DFT results

In$_5$P$_4$Sb [I$\bar{4}$m2] (+1.5% [001] uniaxial strain, lateral dimensions fixed) was studied in DFT-PBEsol, where its computed band gap equals 0.00 eV. Cs2CuAuCl2Br4 [I4/mmm] (-3% uniaxial strain along [100], other dimensions held) was studied in DFT (r2SCAN), where its energy relative to the unstrained cell equals 3.172 meV/atom and its uniaxial stress, positive in tension equals -1.049 GPa. Ti$_6$ScInN$_2$ (titanium scandium indium nitride) [P4/mmm] was studied in DFT-PBEsol, where its formation energy equals -0.89 eV/atom. UNCl [P4/nmm] was studied in vdW-DF2, where its largest spin moment on one atom equals 1.988 μB. Within AM05, K$_2$LaNb$_5$O$_{15}$ (potassium lanthanum niobium oxide) [P4/mbm] ((001) in-plane biaxial strain of -3.6%, no out-of-plane cell relaxation) is found to have a mean electron effective mass of 0.67 m_e. α-quartz SiO2 [P3221] was studied in rev-vdW-DF2, where its energy relative to the P3121 structure equals 0.00 meV/atom. A two-dimensional structure of MgGe$_{12}$ (magnesium germanide) was studied in DFT-PBEsol, where its work function equals 4.54 eV. Mn$_4$SnSe$_8$ (manganese tin selenide) [R$\bar{3}$m] (non-spin-polarized) was studied in DFT-PBEsol, where its density of states within about 0.4 eV of the Fermi level equals 1.471 states/eV per atom and its energy relative to the ferromagnetic start equals 697.2 meV per Mn atom. NaLi$_2$IrH$_6$ (sodium lithium iridium hydride) [P$\bar{3}$m1] was studied in SevenNet-0 (machine-learned potential) (remark: without LO-TO splitting), where its highest zone-center phonon frequency equals 2163 cm-1. BaSr2Ti3O9 [P4/mmm] (+1% biaxial strain in the (100) plane) was studied in DFT-PBEsol, where its volume equals 12.3 Å³/atom. CaAl$_2$As$_2$ (calcium aluminum arsenide) [R$\bar{3}$m] (sheared by +3.6% between the [1$\bar{1}$00] and [11$\bar{2}$0] axes) was studied in hybrid DFT (HSE06), where its computed band gap equals 0.62 eV. Within MACE-MPA-0 (machine-learned potential), FeAgO$_4$ (iron silver oxide) [I$\bar{4}$] ((100) in-plane biaxial strain of +1.6%, no out-of-plane cell relaxation) is found to have an energy relative to the unstrained cell of 1.793 meV/atom and a mean in-plane stress, positive in tension of 1.082 GPa. Within SG4, PbH$_4$O$_2$Br$_2$ [C2/m] (remark: without LO-TO splitting) is found to have a highest zone-center phonon frequency of 3510 cm-1. Zn$_6$N (zinc nitride) [P$\bar{3}$1m] (lattice parameters set to Cr$_6$N values) was studied in DFT-PBEsol, where its density of states within about 0.2 eV of the Fermi level equals 0.458 states/eV per atom. AgTiSnS4 [Imma] (+2% uniaxial strain along [001]) was studied in hybrid DFT (HSE06), where its density of states within about 0.4 eV of the Fermi level equals 0.224 states/eV per atom. CS$_2$ [P4$_2$/mnm] was studied in HISS (remark: doubtful), where its hole mass (harmonic mean over directions) equals 1.068 m_e. Within DFT (r2SCAN), InScSe$_2$ (indium scandium selenide) [C2/m] is found to have a density of 5.077 g/cm³, a mean distance to the nearest neighbour of 2.868 Å, a lattice constant a of 6.774 Å, a lattice constant b of 3.911 Å, a lattice constant c of 7.844 Å and a β of the conventional cell of 90.01 °. Ga$_2$AlP$_3$ (gallium aluminum phosphide) [Cm] was studied in mBJ, where its hole mass (harmonic mean over directions) equals 0.390 m_e. Within PET-OMat-S (machine-learned potential), Ni2Au [P-3m1] (on the lattice of Rh2Au) is found to have a bulk modulus of 64 GPa. WC$_2$ (tungsten carbide) [R$\bar{3}$m] (lattice parameters set to WB$_2$ values) was studied in HSE03, where its computed band gap equals 0.00 eV. SrCu$_3$Si$_4$O$_{12}$ [Im$\bar{3}$] was studied in DFT-PBEsol (remark: doubtful), where its mean electron effective mass equals 6.53 m_e. Within DFT (r2SCAN), Pb$_2$SeS [P4/mmm] is found to have a formation energy of -0.67 eV/atom. Within SG4, Sn$_5$Ge$_{10}$Pb [P3m1] is found to have a volume of 27.3 Å³/atom. Within vdW-DF-C09, TiAu$_6$Zn intermetallic [P4/mmm] is found to have a net magnetic moment of 0.00 μB/atom.